Simulation summary

Formula; Theory; Remark; Static dielectric constant ε_0
amorphous 26.9Al₂O₃–26.9La₂O₃–46.2ZrO₂ (mol%); r²SCAN; a learned potential made the glass; 18.248